Computed values

## 4H-silicon carbide, Mg–Sc complex (MgSi–ScSi), 4H polytype, charge -1, spin 1, on the hexagonal site of Si and the quasi-cubic site of Si, about C1 symmetry, nucleus: C with 3 Si at 1.82 to 1.84 Å and 1 Mg at 2.06 Å, 3.24 Å from the atom with the most spin
HSE06 results
remark: the ground state is unsure
¹³C Fermi contact term a: 9.04 MHz
¹³C anisotropic hyperfine parameter b (A∥ = a + 2b): 6.69 MHz
Voronoi atomic spin population ρ: 0.135 electrons
net s-electron spin within the atom's projector augmented-wave sphere: 0.005 electrons
site-projected net spin of p character (PAW sphere): 0.077 electrons

## carbon (C) (Fd-3m), In on a lattice site (InC), charge 0, spin 1/2, about C3v symmetry, nucleus: C with 3 C at 1.49 to 1.51 Å and 1 In at 1.89 Å, 3.11 Å from the atom with the most spin, mean of 3 alike
HSE06 results
¹³C Fermi contact term a: 2.53 MHz
¹³C anisotropic hyperfine parameter b (A∥ = a + 2b): 5.44 MHz
Voronoi atomic spin population ρ: 0.040 electrons
net s-electron spin within the atom's projector augmented-wave sphere: 0.001 electrons
site-projected net spin of p character (PAW sphere): 0.027 electrons